First-principles data

tetragonal MgCd2Sb2 (space group I4_1/acd), temperature: 300; r2SCAN+rVV10; lattice thermal conductivity along c at 300 K by the Boltzmann equation in r2SCAN: 0.50 W/(m K)
monoclinic HfB2O5 (space group P2_1/c), temperature: 300; r2SCAN; lattice thermal conductivity along c at 300 K by the Boltzmann equation in r2SCAN: 13.67 W/(m K)
tetragonal TlAlGeSiO6 (space group I4_1/a), temperature: 300; r2SCAN; lattice thermal conductivity along c at 300 K by the Boltzmann equation in r2SCAN: 1.04 W/(m K)
rhombohedral ScRhO3 (space group R3c), temperature: 300, grain: 20; r2SCAN; lattice thermal conductivity along c at 300 K by the Boltzmann equation in r2SCAN: 29.61 W/(m K)
monoclinic Al2PON3 (space group P2_1/m), temperature: 300, grain: 20; r2SCAN; lattice thermal conductivity along c at 300 K by the Boltzmann equation in r2SCAN: 48.50 W/(m K)
cubic TlLaTeSe (space group F-43m), temperature: 300; r2SCAN+rVV10; lattice thermal conductivity along c at 300 K by the Boltzmann equation in r2SCAN: 0.90 W/(m K)
monoclinic Be2B2O5 (space group Cm), temperature: 300; r2SCAN; lattice thermal conductivity along c at 300 K by the Boltzmann equation in r2SCAN: 75.74 W/(m K)
cubic Ba3V2S8 (space group I-43d), temperature: 300; r2SCAN; lattice thermal conductivity along c at 300 K by the Boltzmann equation in r2SCAN: 0.37 W/(m K)